compound, space group, case, functional, remark, result
LaAuGe, P63mc, +1.5% biaxial strain in the (0001) plane, PBE, -, "energy relative to the unstrained cell 5.219 meV/atom; mean in-plane stress, positive in tension 2.178 GPa"
β-lithium aluminide, -, "uniaxial strain ∥ [111]: +3%, transverse dimensions constant", PET-OMat-S (machine-learned potential), -, "energy relative to the unstrained cell 4.972 meV/atom; uniaxial stress, positive in tension 3.148 GPa"
c-boron monoarsenide, -, "+2.4% biaxial strain parallel to (111), zero out-of-plane strain", PET-OMAD-S (machine-learned potential), -, "energy relative to the unstrained cell 16.46 meV/atom; mean in-plane stress, positive in tension 7.609 GPa"
GaBP2, P-4m2, "-1.5% biaxial strain in the (001) plane, other dimensions held", optB88-vdW, -, "energy relative to the unstrained cell 5.914 meV/atom; mean in-plane stress, positive in tension -4.035 GPa"
H-phase Ti₂AlC, -, +1.5% isotropic strain within the (0001) plane, CHGNet 0.3.0 (machine-learned potential), -, "energy relative to the unstrained cell 3.774 meV/atom; mean in-plane stress, positive in tension 2.671 GPa"
GaBAs₂, P-4m2, +2.4% isotropic strain within the (001) plane, LDA, -, "energy relative to the unstrained cell 11.07 meV/atom; mean in-plane stress, positive in tension 4.102 GPa"
w-boron nitride, P6₃mc, +2% isotropic strain within the (10-10) plane, non-SCC DFTB (tight binding), -, "energy relative to the unstrained cell 10.68 meV/atom; mean in-plane stress, positive in tension 12.75 GPa"
antifluorite dirubidium selenide, Fm-3m, -2.25% isotropic strain within the (001) plane, PBEsol, -, "energy relative to the unstrained cell 4.692 meV/atom; mean in-plane stress, positive in tension -0.689 GPa"
In2GaN3, P-3m1, +2% biaxial strain in the (0001) plane, GFN1-xTB (tight binding), -, "energy relative to the unstrained cell 6.418 meV/atom; mean in-plane stress, positive in tension 3.804 GPa"
antifluorite disodium selenide, -, "+1% biaxial strain parallel to (111), zero out-of-plane strain", PET-OMAD-S (machine-learned potential), -, "energy relative to the unstrained cell 0.879 meV/atom; mean in-plane stress, positive in tension 0.526 GPa"
rock-salt sodium fluoride, -, +1% isotropic strain within the (001) plane, PET-MAD-S 1.6+D3(BJ) (machine-learned potential), -, "energy relative to the unstrained cell 1.039 meV/atom; mean in-plane stress, positive in tension 1.348 GPa"
Ag, Fm-3m, +1.5% biaxial strain in the (001) plane, EAM (force field), -, "energy relative to the unstrained cell 1.955 meV/atom; mean in-plane stress, positive in tension 1.153 GPa"
Zn₂SSe, P-4m2, +1.5% isotropic strain within the (001) plane, PBE+D3(BJ), -, "energy relative to the unstrained cell 2.150 meV/atom; mean in-plane stress, positive in tension 1.155 GPa"
cubic Na3SbSe4, I-43m, +1% biaxial strain in the (001) plane, r2SCAN, -, "energy relative to the unstrained cell 0.856 meV/atom; mean in-plane stress, positive in tension 0.416 GPa"
GeSi₃, P-4m2, +3.6% isotropic strain within the (110) plane, MS2, -, "energy relative to the unstrained cell 27.72 meV/atom; mean in-plane stress, positive in tension 5.731 GPa"
CsBr₂F, P4/mmm, +1% isotropic strain within the (001) plane, r2SCAN, -, "energy relative to the unstrained cell 0.447 meV/atom; mean in-plane stress, positive in tension 0.318 GPa"
Ta, Im-3m, +3% biaxial strain in the (001) plane, PBE, doubtful, energy relative to the unstrained cell 20.22 meV/atom
KYS2, R-3m, -1.5% biaxial strain in the (0001) plane, PW91, -, "energy relative to the unstrained cell 3.972 meV/atom; mean in-plane stress, positive in tension -1.592 GPa"
rorisite (CaFCl), P4/nmm, +1.5% isotropic strain within the (001) plane, PBEsol, -, "energy relative to the unstrained cell 1.615 meV/atom; mean in-plane stress, positive in tension 1.181 GPa"
diamond-cubic Ge, Fd-3m, +1.5% biaxial strain in the (001) plane, LAK, -, "energy relative to the unstrained cell 4.291 meV/atom; mean in-plane stress, positive in tension 1.817 GPa"
cubic BaF2, Fm-3m, +1.2% uniaxial strain along [001], WC, -, "energy relative to the unstrained cell 0.591 meV/atom; uniaxial stress, positive in tension 0.806 GPa"
L12 trinickel silicide, -, "ε_[111] = -0.8%, uniaxial", PET-MAD-S 1.6 (machine-learned potential), -, "energy relative to the unstrained cell 0.741 meV/atom; uniaxial stress, positive in tension -2.839 GPa"
orthorhombic iron diselenide, -, -2.4% isotropic strain within the (100) plane, WC, -, "energy relative to the unstrained cell 18.33 meV/atom; mean in-plane stress, positive in tension -7.831 GPa"
rock-salt BaTe, Fm-3m, -2% biaxial strain in the (001) plane, MACE-MPA-0 (machine-learned potential), -, "energy relative to the unstrained cell 9.485 meV/atom; mean in-plane stress, positive in tension -1.798 GPa"
AlBN₂, P-4m2, [001]–[100] shear strain: +1.5%, r2SCAN, -, energy relative to the unstrained cell 1.258 meV/atom; shear stress 3.325 GPa
SiC, P3m1, +1.5% biaxial strain in the (0001) plane, PBE+D3(BJ), -, "energy relative to the unstrained cell 8.129 meV/atom; mean in-plane stress, positive in tension 7.908 GPa"
orthorhombic silicon(IV) sulfide, -, "ε_[100] = +3.6%, uniaxial", r²SCAN+rVV10, -, "energy relative to the unstrained cell 0.431 meV/atom; uniaxial stress, positive in tension 0.175 GPa"
K2Te, Fm-3m, -2% biaxial strain in the (001) plane, PBE+D3, -, "energy relative to the unstrained cell 2.826 meV/atom; mean in-plane stress, positive in tension -0.466 GPa"
Ruddlesden-Popper distrontium titanate, -, "uniaxial strain ∥ [001]: -1.5%, transverse dimensions constant", PET-MAD-S 1.6 (machine-learned potential), -, "energy relative to the unstrained cell 2.476 meV/atom; uniaxial stress, positive in tension -3.931 GPa"
TiSiC2, R3m, -0.75% biaxial strain in the (0001) plane, PBE, -, "energy relative to the unstrained cell 1.709 meV/atom; mean in-plane stress, positive in tension -3.026 GPa"
cubic diamond (carbon), -, "ε_[001] = -0.8%, uniaxial", GFN1-xTB (tight binding), -, "energy relative to the unstrained cell 1.080 meV/atom; uniaxial stress, positive in tension -7.760 GPa"
AlB2P2As, I-4m2, +0.5% uniaxial strain along [001], r²SCAN+D4, -, "energy relative to the unstrained cell 0.258 meV/atom; uniaxial stress, positive in tension 1.152 GPa"